Calculations on orthorhombic Ti2AlGe3(113) (No. 38) with r²SCAN+rVV10 yield an E_surf of 1.60 J/m2.
With r²SCAN, we obtain for tetragonal Eu4Bi2O (No. 139) a bulk modulus B of 45 GPa.
Calculations on rhombohedral BaSn2P2 (No. 166) with r²SCAN yield a modulus of rigidity of 33 GPa and a modulus of elasticity of 79 GPa.
With r²SCAN, we obtain for monoclinic BiAuO2 (No. 11) an atomic volume of 17.5 Å³/atom.
With G₀W₀@r²SCAN, we obtain for monoclinic In2Ti2O7 (No. 12) a calculated Eg,dir − Eg (G0W0, no excitonic effects) of 0.00 eV.
Calculations on Cu3AuAl4Te8 (P1) with r²SCAN+rVV10 yield a mass density of 5.69 g cm⁻³, an energy relative to the most stable decomposition products of 13 meV atom⁻¹ and an E_coh of 3.57 eV atom⁻¹.
Calculations on paraelectric antimony sulphoiodide with r²SCAN+rVV10 yield a calculated direct gap Eg^dir of 1.96 eV. When it is measured, the smallest direct gap is 1.88 eV (paraelectric, along c, 298 K, E parallel to c, absorption edge).
With PBEsol, we obtain for tetragonal Zr4NbC4 (No. 87) an atomic volume of 13.7 Å³/atom.